Computed values

We ran vdW-DF on a (110)-oriented Sr$_2$Sn$_2$Bi surface (Cmmm) (13.1 Å film) and found that its WF is 2.67 eV.
We ran r2SCAN on a (11$\bar{2}$0)-oriented La$_2$PtSe surface (P6$_3$/mmc) (10.3 Å film) and found that its specific surface energy is 0.94 J/m2.
When Co$_3$CSn (R$\bar{3}$m) is calculated with PBEsol, the volume is 10.9 A^3/atom.
We ran r2SCAN+rVV10 on Ni3Cu (P4/mmm) and found that its density of states within about 0.2 eV of the Fermi energy is 0.946 states/eV per atom, its mean magnitude of the group velocity on the Fermi surface is 3.078 10⁵ m/s, its electron spin polarization in an energy window around E$_F$ is -67.12 % and its largest local magnetic moment (spin contribution) is 0.777 μB.
We ran PET-OMat-S (machine-learned potential) on Y$_3$Co$_2$Ni (P4/mmm) (remark: without LO-TO splitting) and found that its top zone-centre optical mode is 197 cm⁻¹.
We ran r2SCAN on a (010)-oriented BiSeI surface (Pnma) (4.2 Å film) and found that its average nearest-neighbor distance is 2.737 Å, its film thickness measured between the outermost atomic centers is 2.923 Å and its separation of the closest pair of atoms is 2.648 Å.
When a (001)-oriented Mg$_2$ZnO$_3$ surface (P4/nmm) (12.7 Å film) is calculated with HSE06, the E$_{vac}$ − E$_{CBM}$ is 2.60 eV.
When a (100)-oriented SrRuGe$_3$ surface (I4mm) (11.1 Å film) is calculated with HSE06, the density of states within about 0.2 eV of the Fermi energy is 0.408 states/eV per atom.
We ran r2SCAN on a neutral Ti-on-S antisite (4-fold site) in a sheet of TiS3 (32-atom cell) (remark: doubtful) and found that its E$_{vac}$ − E$_{CBM}$ is 5.94 eV.
When Sr$_3$PdSn$_3$Bi$_2$ (P31m) is calculated with HSE06, the density of states within about 0.4 eV of the Fermi energy is 0.405 states/eV per atom.
When a (010)-oriented RbSbF$_3$Br surface (P$\bar{1}$) (6.8 Å film) is calculated with r2SCAN+D4, the ionization energy is 6.27 eV.
We ran HSEsol+SOC on a (100)-oriented CsRbBr$_2$F$_2$ surface (I4mm) (8.3 Å film) and found that its computed band-gap energy is 2.96 eV.
We ran r2SCAN+rVV10 on the neutral Al vacancy (next to 8 Al, 3 Mo and 1 Ta) in TaNbMoAl$_9$ (Cm) (36-atom cell) and found that its density of states within about 0.4 eV of the Fermi energy is 0.195 states/eV per atom, its total spin magnetic moment of the cell is 0.000 μB and its largest local magnetic moment (spin contribution) is 0.000 μB.
When ordered In$_{0.6}$Ga$_{0.4}$P (Imm2) is calculated with HSEsol, the m$_e$* is 0.10 m₀.
We ran MS-PBEl on Cr at the Mo position (site 2 of 2) in TiMoC (R3m) (1 in 8) (remark: doubtful: it includes the strain energy of another functional's geometry) and found that its energy of substitution is 0.67 eV.
When HgMg2TeSSe (Pm) is calculated with PBEsol+D3(BJ) (remark: doubtful: it includes the strain energy of another functional's geometry), the mixing energy relative to HgMg$_2$S$_2$Se and HgMg$_2$Te$_2$Se in the P3m1 structure is 8.260 meV per atom.